Computed values

tetragonal ZrPbO₄ [I4₁/a] | PBEsol (remark: without LO-TO splitting) | highest-frequency Γ mode without LO–TO splitting 640 cm⁻¹
RbK3Na2As2 [P3m1], -3% uniaxial strain along [11-20] | PET-OMat-S (machine-learned potential) (remark: without LO-TO splitting) | highest-frequency Γ mode without LO–TO splitting 170 cm⁻¹
orthorhombic BaPdBi₂ [Cmcm] | PET-MAD-S 1.6 (machine-learned potential) (remark: without LO-TO splitting) | highest-frequency Γ mode without LO–TO splitting 144 cm⁻¹
Ru4RhPt [P-6m2] | PET-MAD-S 1.6 (machine-learned potential) (remark: without LO-TO splitting) | highest-frequency Γ mode without LO–TO splitting 259 cm⁻¹
In2GeS [I-42d] | r²SCAN (remark: without LO-TO splitting) | highest-frequency Γ mode without LO–TO splitting 245 cm⁻¹
MgCd2ZnSe4 [R3m], on the lattice of MgCd2ZnS4 | MACE-MPA-0 (machine-learned potential) (remark: without LO-TO splitting) | highest-frequency Γ mode without LO–TO splitting 355 cm⁻¹
tetragonal LaPt₂Mg₂ [P4/mmm] | r²SCAN (remark: without LO-TO splitting) | highest-frequency Γ mode without LO–TO splitting 341 cm⁻¹
rhombohedral MgPbF₆ [R3̄], on the lattice of CdPbF6 | PBEsol (remark: without LO-TO splitting) | highest-frequency Γ mode without LO–TO splitting 540 cm⁻¹
NaNiO2 [P21/c] | PBEsol (remark: without LO-TO splitting) | highest-frequency Γ mode without LO–TO splitting 554 cm⁻¹
trigonal NiCuSb₂ [P3̄m1] | LDA (remark: without LO-TO splitting) | highest-frequency Γ mode without LO–TO splitting 239 cm⁻¹
cubic ZnAg₃ [Pm3̄m] | r²SCAN (remark: without LO-TO splitting) | highest-frequency Γ mode without LO–TO splitting 169 cm⁻¹
orthorhombic Ga₃BP₄ [Amm2] | PET-MAD-S 1.6 (machine-learned potential) (remark: without LO-TO splitting) | highest-frequency Γ mode without LO–TO splitting 601 cm⁻¹
tetragonal Sc₃Co₂Ga [P4/mmm], -1.2% uniaxial strain along [001] | PBEsol (remark: without LO-TO splitting) | highest-frequency Γ mode without LO–TO splitting 309 cm⁻¹
orthorhombic CoPdAgIn [Pmmm], +1.5% shear strain between [001] and [010] | CHGNet 0.3.0 (machine-learned potential) (remark: doubtful: it relaxed to a cell whose proportions differ from the given one's by over 8%; without LO-TO splitting) | highest-frequency Γ mode without LO–TO splitting 202 cm⁻¹
orthorhombic TiPtSi [Pnma] | PET-OMAD-S (machine-learned potential) (remark: without LO-TO splitting) | highest-frequency Γ mode without LO–TO splitting 435 cm⁻¹
orthorhombic ScIn₂AlN₄ [Cmmm] | SevenNet-0 (machine-learned potential) (remark: without LO-TO splitting) | highest-frequency Γ mode without LO–TO splitting 632 cm⁻¹